DFT results

* KLaSn2O6 (Imm2): r2SCAN electron effective mass 0.38 m_e
* CsCuS (P63/mmc): TASK electron effective mass 0.44 m_e
* Ti₂Ru₃Bi₂ (R3m): r²SCAN+SOC electron effective mass 0.82 m_e
* Na2LiWO3F3 (R3): AK13 (remark: doubtful) electron effective mass 8.76 m_e
* Be4Se3O (P-43m): LDA electron effective mass 0.39 m_e
* GaAl₃N₃P (Amm2): HSE12s electron effective mass 0.28 m_e
* SrMnF₆ (R-3m): N12 electron effective mass 5.18 m_e
* ZrTaO₄F (P222₁): r2SCAN (remark: doubtful: two programs disagree under PBEsol) electron effective mass 1.59 m_e
* ordered Cd₀.₅Hg₀.₅S₀.₂₅Se₀.₇₅ (P3m1): TASK electron effective mass 0.08 m_e
* TlSnF₃ (R-3): MVS electron effective mass 0.98 m_e
* Na₃Sr₃P₂Sb (P-62m): vdW-DF2 electron effective mass 0.15 m_e
* ordered Sn₀.₁Si₀.₉ (R3m): HSE06 electron effective mass 0.27 m_e
* K2GeH6 (P-3m1): rMS-RPBEl electron effective mass 0.45 m_e
* Cd3HgBe2Te6 (P3m1): r²SCAN+rVV10 electron effective mass 0.11 m_e
* AuIrO₂ (P6₃/mmc): LAK electron effective mass 0.61 m_e
* ordered Ba₀.₅Ca₀.₅S₂ (P2/c): PBEsol electron effective mass 0.61 m_e
* RbMg₄PAs₂ (P4/mmm): mBJ (remark: doubtful) electron effective mass 0.42 m_e
* TiSi4C5 (I-4): HLE17 electron effective mass 1.83 m_e
* PN₂Br₅ (P1): HSE06+D3(BJ) electron effective mass 1.41 m_e
* indium(III) arsenate (I4₁/amd): r²SCAN+D4 electron effective mass 0.25 m_e
* ordered MgSnP₁.₅As₀.₅ (C2): HISS electron effective mass 0.17 m_e
* CaMg₂S₃ (Immm): r²SCAN+D4 electron effective mass 0.46 m_e
* LaMnNbO6 (P312): PBEsol (remark: doubtful) electron effective mass 5.50 m_e
* Al₃B₂P₅ (R3m): HSE06 electron effective mass 0.35 m_e
* ordered Sc₀.₂Al₀.₈N (I4/m): TASK electron effective mass 0.47 m_e
* ordered Cs₀.₅Na₀.₅LiTe (P4mm): TASK electron effective mass 0.38 m_e
* HfSi₂C₃ (P3m1): r²SCAN+D3(BJ)-ATM (remark: doubtful) electron effective mass 0.69 m_e
* LaYO4 (P1): mBJ (remark: doubtful) electron effective mass 3.43 m_e
* double perovskite LiLa₂NbO₆: r2SCAN electron effective mass 2.13 m_e
* Be2SnSiP4 (I-4): EV93 electron effective mass 0.35 m_e
* SrMgZn₂H₇F (Amm2): GLLB-SC electron effective mass 0.42 m_e
* Ba2SeH2 (I4/mmm): PBEsol electron effective mass 0.45 m_e